BaCuSi (space group #198), (001) face, d_slab = 6.5 Å; DFT (PBEsol); mean density of states in a window of roughly ±0.2 eV centred on EF 0.550 states/eV per atom
Hf₃ZrBi₂P₂ (space group #156), (112̄0) face, d_slab = 7.6 Å; r2SCAN meta-GGA; work function φ 4.08 eV
In₈P₃As₂Sb₃ (space group #8), neutral missing Sb atom (VSb) (site 3 of 3), 48-atom supercell; HSE06 hybrid DFT; computed E_LUMO − E_HOMO 0.000 eV; net spin magnetic moment per cell 1 μB; largest atomic spin magnetic moment 0.094 μB
RuRhCoAl (space group #156); HISS; mean density of states in a window of roughly ±0.2 eV centred on EF 0.328 states/eV per atom; spin polarisation of the electronic states near the Fermi level -2.53 %; largest atomic spin magnetic moment 2.486 μB
Bi3SbS2Se4 (space group Pm); HISS; computed energy band gap 0.87 eV
CuCd₂GaS₄ (space group #8), (010) face, d_slab = 7.8 Å; HSE06 hybrid DFT; electron affinity χ 3.75 eV
BaPd₂S₄ (space group #11), substitutional Se impurity at the S site (SeS) (next to 1 S), sublattice concentration 1/32; r²SCAN+D3(BJ)+SOC; computed maximum bandgap in the neighbourhood of the Fermi energy 1.104 eV; computed E_LUMO − E_HOMO 1.104 eV
Cr₂NiB₂ (space group #71), substitutional Pt impurity at the Ni site (PtNi), sublattice concentration 1/7; HSE06 hybrid DFT; mean density of states in a window of roughly ±0.4 eV centred on EF 0.356 states/eV per atom